Simulation summary

Task: estimate the rMS-RPBEl result for a neutral Al vacancy defect in BiAlO4 (Cmmm, No. 65) (24-atom supercell, referenced to the pure elements) (remark: doubtful: it includes the strain energy of another functional's geometry).
Answer: ΔEf 12.43 eV

Task: estimate the HSE06+D3(BJ) result for a neutral Se vacancy (next to 2 Hf and 1 Ta) in HfTaSnSe6 (Cm) (27-atom cell, from the pure elements) (remark: doubtful: it includes the strain energy of another functional's geometry).
Answer: ΔEf 2.57 eV

Task: estimate the SevenNet-0 (machine-learned potential) result for a neutral Ti vacancy defect in Nb5TiC3 (R3, No. 146) (36-atom supercell, referenced to the pure elements).
Answer: ΔEf 4.07 eV

Task: estimate the r2SCAN+D3(BJ) result for a neutral Hf vacancy defect (site 3 of 4) in Hf4Se7Te (P3m1, No. 156) (36-atom supercell, referenced to the pure elements).
Answer: ΔEf 8.26 eV

Task: estimate the GGA-PBEsol result for neutral antisite Zr on the Ti sublattice in Pt2TiZrSi2 (P-4m2, No. 115) (48-atom supercell, referenced to the pure elements).
Answer: ΔEf -0.27 eV

Task: estimate the LDA result for a neutral Cd vacancy defect (site 2 of 4) in HgCd2Te3 (Cm, No. 8) (36-atom supercell, referenced to the pure elements).
Answer: ΔEf 2.10 eV

Q: What does optB88-vdW give for a neutral Zr vacancy (site 2 of 2) in ZrO2 (C2/m) (36-atom cell, O-rich) (remark: doubtful: it includes the strain energy of another functional's geometry)?
A: The ΔEf is 6.28 eV.

Task: estimate the r²SCAN result for a neutral Pd-on-Cu antisite (next to 3 Cu and 9 Pd) in Pd7Cu4In (P-1) (24-atom cell, from the pure elements).
Answer: ΔEf 0.01 eV